DFT results

According to vdW-DF-cx, Cd$_3$CaO$_4$ [Cmmm, orthorhombic] has a theoretical smallest direct gap of 0.148 eV.
At the DFT (PBEsol) level, Cu$_6$ZnO$_8$ [Fm$\bar{3}$m, cubic] (-1% uniaxial strain parallel to [111]) shows a D(E) averaged from about 0.4 eV below to about 0.4 eV above E$_F$ of 0.472 states/eV per atom, an E$_{strain}$ of 0.352 meV/atom and a uniaxial stress (+ tensile, − compressive) of -0.860 GPa.
According to hybrid DFT (HSE06), kesterite CZTS (under 4 GPa) has a lattice constant a of 5.356 Å, a unit-cell parameter c of 10.70 Å, a D$_{calc}$ of 4.753 g/cm3, an average nearest-neighbour interatomic distance of 2.302 Å, a minimum first-shell coordination distance d$_{min}$ of S of 2.284 Å and a maximum distance from S to its first-shell neighbors of 2.392 Å. In the lab, Cu2ZnSnS4 (I-4) at ambient pressure shows a = 5.434, c = 10.838 Å (single crystal, off-stoichiometric, Cu/(Zn+Sn)=0.99, Zn/Sn=0.90) and a density of 4.404 g/cm³ (single crystal).
According to rev-vdW-DF2+SOC, rhenium ditelluride [P$\bar{6}$m2, hexagonal] (in the unit cell of WTe$_2$) (remark: doubtful) has a D(E) averaged from about 0.4 eV below to about 0.4 eV above E$_F$ of 0.907 states/eV per atom, a maximum local spin moment of 0.130 μ_B and a largest absolute orbital contribution to an atom's magnetic moment of 0.046 μ_B.
According to DFT (r2SCAN), Hg3PbS2Se2 [Cmm2] has a lattice constant a of 8.570 Å, a b lattice parameter of 9.747 Å, a D$_{calc}$ of 7.440 g/cm3 and an average nearest-neighbour interatomic distance of 2.617 Å.
At the rSCAN level, Pb$_2$SnTiO$_6$ [P4/mmm, tetragonal] shows an average volume per atom of 13 A^3/atom.
At the rev-vdW-DF2 level, sodium hydrogen selenide [P4/nmm, tetragonal] shows a strong-absorption onset (α = 10 μm⁻¹) of 4.295 eV, a reflectivity at 589 nm of 13.03 %, a refractive index n (λ = 589 nm) of 2.129, a k (589 nm) of 0.001, a refractive index n (λ = 193 nm) of 1.890 and a k (193 nm) of 1.710.
At the HSE06+BSE level, Cs$_3$TaO$_4$ [Imm2, orthorhombic] shows a binding energy E$_{bind}$ of the lowest momentum-direct exciton of 0.808 eV and a BSE refractive index at 589 nm of 1.798.